DFT results

r²SCAN gives Y4Ni3Zn [#25] an interband contribution to ε_2 at 0.5 eV of 72, an interband contribution to ε_2 at 0.75 eV of 52, an interband contribution to ε_2 at 1 eV of 39, an interband contribution to ε_2 at 1.25 eV of 30, an interband contribution to ε_2 at 1.5 eV of 23 and an interband contribution to ε_2 at 2 eV of 17.
r2SCAN+rVV10 shifted to the HSE06 gap predicts that PdPtCl6 [#12] has a theoretical absorption edge offset above E_g of 0.42 eV, an energy at which direct absorption first reaches 10 per micrometre of 2.54 eV, a direct absorption coefficient at 589 nm of 0.78 per μm and an ideal solar conversion efficiency of a 0.5 micron thick PV cell without phonon-assisted absorption of 15.6 %.
r²SCAN predicts that LiY3Si2O8F2 [C2/c] has an elastic stiffness constant C11 of 208 GPa, an elastic stiffness constant C12 of 76.6 GPa, an elastic stiffness constant C13 of 74.9 GPa, an elastic stiffness constant C22 of 192 GPa, an elastic stiffness constant C23 of 77.2 GPa and an elastic stiffness constant C33 of 204 GPa.
r²SCAN gives Hf3MnFe8 [#160] a volume dependence of the magnetic moment, ∂ln m/∂ln V of 0.92 and a bulk modulus of 156 GPa.
r2SCAN+rVV10 gives CaHfZnSb3 [#11] a DOS at E_F with SOC of 0.25 per eV per atom.
r²SCAN predicts that BaCaAu5Si2 [P4/mmm] has a shortest Au–Si bond length of 2.41 angstrom, a shortest Ca–Au bond length of 3.04 angstrom and a shortest Ba–Au bond length of 3.36 angstrom.
r²SCAN gives LaAgSi [P63mc] a ρλ product along the least favorable axis of 192 ×10⁻¹⁶ Ω m².
r2SCAN+rVV10 gives SiAsCl [#160] an in-plane electron effective mass m*_ab of 0.25 m_0 and a m_e* along c of 0.95 m_0.
r²SCAN predicts that Y4TeSeS2 [P2/m] has a shortest Y–S bond length of 2.68 angstrom, a shortest Y–Se bond length of 2.99 angstrom and a shortest Y–Te bond length of 3.08 angstrom.
r²SCAN predicts that VMn2Co3 [Cmmm] has an average Bader volume per V atom of 9.6 Å³, an average Bader volume per Mn atom of 11.1 Å³ and an average Bader volume per Co atom of 13.2 Å³.
r²SCAN gives BaCaMg [I4mm] a lightness (L*) of 80, a CIELAB a* of 3, a b* value of 7 and a colour coordinate C* (CIELAB) of 8.
r²SCAN gives Y3FeIn3Ge2 [P-62m] a density of states at the Fermi level of 0.32 per eV per atom.
r2SCAN shifted to the HSE06 gap gives La4TiO4Se4 [#12] a refractive index n (λ → ∞) of 2.52, an ε_∞ of 6.34, a real refractive index (589 nm) of 3.01, a birefringence Δn at long wavelengths of 0.387, a birefringence at a wavelength of 589 nm of 1.356 and an energy at which direct absorption first reaches 1 per micrometre of 1.54 eV.
r²SCAN predicts that Sr2BiSbO6 [#14] has an electric field gradient (EFG) V_zz at strontium nuclei of -5.30 ×10²¹ V/m², a strontium electric field gradient (EFG) asymmetry parameter of 0.05, a Sr quadrupolar coupling magnitude of 39.1 MHz, a highest Sr NQR frequency of 6.51 MHz, an electric field gradient (EFG) V_zz at bismuth nuclei of -3.98 ×10²¹ V/m² and a bismuth electric field gradient (EFG) asymmetry parameter of 0.61.
r²SCAN gives C2H5O3Re [P21/c] a r2SCAN E_g w/o SOC of 4.03 eV.
r2SCAN+rVV10 gives ZrTeSe4 [#10] a shortest Zr–Se bond length of 2.70 angstrom and a shortest Te–Se bond length of 2.78 angstrom.
r²SCAN predicts that Ag2VO2(AsO4) [#2] has an As quadrupolar coupling magnitude of 15.2 MHz and a highest As NQR frequency of 8.35 MHz.
r²SCAN gives Hf3Ti2Ir3 [#193] a Fermi-level DOS projected onto Hf 5d orbitals (per eV per Hf atom) of 0.87, a Fermi-level DOS projected onto Ti 3d orbitals (per eV per Ti atom) of 1.26 and a Fermi-level DOS projected onto Ir 5d orbitals (per eV per Ir atom) of 0.24.
r²SCAN predicts that CaPd3Ga5 [Cmcm] has a lightness (L*) of 80, a CIELAB a* of 3, a b* value of 6 and a colour coordinate C* (CIELAB) of 7.
r2SCAN+rVV10 gives Cs3Sn2I2Cl5 [#139] an average Bader charge of Cs of 0.86 e, an average Bader charge of Sn of 1.27 e, an average Bader charge of I of -0.70 e and an average Bader charge of Cl of -0.74 e.
r2SCAN+rVV10 gives Ba4As2P [#122] an average Bader volume per Ba atom of 28.6 Å³, an average Bader volume per As atom of 42.1 Å³ and an average Bader volume per P atom of 40.1 Å³.
r²SCAN predicts that LaCo2BP [#107] has an average Bader volume per La atom of 20.6 Å³, an average Bader volume per Co atom of 11.5 Å³, an average Bader volume per B atom of 11.3 Å³ and an average Bader volume per P atom of 17.6 Å³.
r²SCAN predicts that Ti6MoGa [#187] has a distance between nearest titanium atoms of 2.80 angstrom, a shortest Ti–Ga bond length of 2.83 angstrom and a shortest Ti–Mo bond length of 2.83 angstrom.
r2SCAN shifted to the HSE06 gap gives LiSH [#40] a refractive index n (λ → ∞) of 1.76, an ε_∞ of 3.08, a real refractive index (589 nm) of 1.79, a birefringence Δn at long wavelengths of 0.038, a birefringence at a wavelength of 589 nm of 0.036 and an Abbe's number of 33.